Computed values

r2SCAN meta-GGA predicts that hexagonal epsilon-niobium(III) nitride has a formation energy of -1.20 eV/atom. When NbN (phase not stated) is measured, the formation enthalpy is -59 kcal/mol (298 K).

r2SCAN+rVV10 gives Cu3PS4 [P63mc] a formation energy of -0.36 eV/atom.

r2SCAN+U predicts that Ba₄Mn₂Nb₂O₁₁ [C2/m, No. 12] has a formation energy of -3.00 eV/atom.

r2SCAN+D4 predicts that lanthanum trihydroxide [P1, No. 1] has a formation energy of -2.04 eV/atom. Experiment gives La(OH)3 (P63/m) a formation enthalpy of -1410 kJ/mol, or -2.0877 eV/atom (298.15 K).

r2SCAN meta-GGA gives RbPaS₃ [Pm3̄m, No. 221] a formation energy of -1.83 eV/atom.

r2SCAN+rVV10 gives CuInSnSe4 [I-4] a formation energy of -0.48 eV/atom.

r2SCAN meta-GGA gives HfCoNi₂Be₂ [Cmmm, No. 65] a formation energy of -0.39 eV/atom.

r2SCAN+U gives Rb₂Mn₂O₃(TeO₃)₂ [R3m, No. 160] a formation energy of -1.60 eV/atom.